* α-cristobalite SiO2(101) surface with 4.9 OCH3 groups per nm², reaction MoCl5 → MoCl4* + Cl* (opening one of the surface's Si-O bonds), 1.63 nm² cell: r2SCAN+rVV10 (remark: not checked against measurements) adsorbed-product state energy with respect to the isolated reactants 0.98 eV
* OH-terminated amorphous HfO2 (6.7 OH nm⁻²), reaction OH* + OctPO3H2 → C8H18O3P* + H2O (with further changes of bonds; OctPO3H2 = octylphosphonic acid), 2.39 nm² cell, gas at 10 Pa: transition-state theory on rev-vdW-DF2//r2SCAN+rVV10 (remark: this method missed its lab check on sticking probabilities; a lower path may exist; no saddle was found; one patch of a glass that a learned potential made; with estimated vibrations) log10 of the reactive uptake coefficient at 250 °C 0.0
* amorphous MoO3 with 4.1 OH per nm² (a model of molybdenum's native oxide), carrying the product of O-H* + Ru(C6H6)(chd) → O-Ru(C6H6)(chd·H)*, reaction Ru(C6H6)(chd·H)* + H2 → RuH(C6H6)* + chd·H2, 1.46 nm² cell: HSE06-D3(BJ)//r2SCAN+rVV10 (remark: not checked against measurements; a lower path may exist; one patch of a glass that a learned potential made; the precursor's own reaction is doubtful) reaction barrier from the adsorbed state 1.60 eV, saddle-point energy relative to the isolated reactants 1.43 eV
* bare (100) face of TiN, reaction [C6H5S]* + Mo(CO)6 → [C6H5S]Mo(CO)5* + CO at a full inhibitor layer of benzenethiol (bound by PhSH → C6H5S* + ½ H2; 2.8 per nm²), 1.78 nm² cell: optB88-vdW//r2SCAN+rVV10 (remark: not checked against measurements) adsorbed-product state energy with respect to the isolated reactants -0.16 eV